First-principles data

Crystal; System; Functional; Remark; Gibbs energy ΔG of the 2nd intermediate (addition complex) relative to the infinitely separated reactants at 25 °C [kJ/mol]
H3PO4-assisted hydrolysis of the Si–N bond of SiF-NH at a corner of the Si4(NH)6 cage (silicon nitride cluster model, other corners H-terminated) in aqueous solution; 3 additional explicit water molecules, 1 M etchant, associative mechanism; ωB97M-V/C-PCM//B3LYP-D4; this method missed its lab check; -9.1